First-principles data

O vacancy near the interface of SiO₂ on the polar faces of GaN, SiO₂/GaN interface #1 (Ga-polar, (0001)), 0.7 Å on the amorphous SiO₂ side, bonded to 2Ga+1Si / HSE06 (remark: one site in one model; one charge is only metastable; this method missed its lab check) / energy of the 0/-1 transition level relative to the valence-band edge of GaN: 3.36 eV / distance below the GaN CBM of the Fermi level at which charge states 0 and -1 have equal formation energy: -0.15 eV / Fermi level above the amorphous SiO₂ VBM at which charge states 0 and -1 have equal formation energy: 4.40 eV / thermodynamic transition level (0/-1), energy below the conduction band minimum of amorphous SiO₂: 3.08 eV
CCO(a) → C2(a) + O(a) on the Ru(0001) surface with a preadsorbed oxygen density of 13.8 atoms/nm², simulation cell of 1.02 nm² in the surface plane / RPBE//rev-vdW-DF2 (remark: not checked against measurements) / surface reaction energy ΔE, each adsorbate in its own cell: 4.19 eV